crystal, symmetry, system, method, remark, ⁶³Cu isotropic hyperfine constant [MHz]
α-quartz SiO2, P3221, "Sn on Si's site next to interstitial Cu, charge +2, spin 1/2, about C1 symmetry, nucleus: Cu with 4 O at 1.87 to 2.22 Å, part of the defect and with the most spin", DD-PBE0 on HSE06 geometries, "transition-metal guests' couplings missed their lab check; much of the isotropic part may be the PAW potential's error; the orbital term is left out, and may be large", -7.72
monoclinic HfO2, "P2_1/c, #14", "Sc_Hf–Cu_i complex, charge +1, spin 1/2, about C1 symmetry, nucleus: Cu with 4 O at 1.90 to 1.93 Å, 1 Sc at 2.51 Å and 1 Hf at 2.59 Å, part of the defect and with the most spin", PBEsol on HSE06 geometries, "transition-metal guests' couplings missed their lab check; much of the isotropic part may be the PAW potential's error; the orbital term is left out, and may be large", -236
MgO, -, "Cu_Mg center, charge 0, spin 1/2, about D4h symmetry, nucleus: Cu with 6 O at 2.03 to 2.16 Å, part of the defect and with the most spin", r²SCAN on HSE06 geometries, "transition-metal guests' couplings missed their lab check; much of the isotropic part may be the PAW potential's error; the orbital term is left out, and may be large", -209
ZnO, -, "Cu_Zn–Li_Zn complex, charge 0, spin 1, about Cs symmetry, nucleus: Cu with 4 O at 1.85 to 1.92 Å, part of the defect and with the most spin", r²SCAN on HSE06 geometries, "transition-metal guests' couplings missed their lab check; much of the isotropic part may be the PAW potential's error; the orbital term is left out, and may be large", -193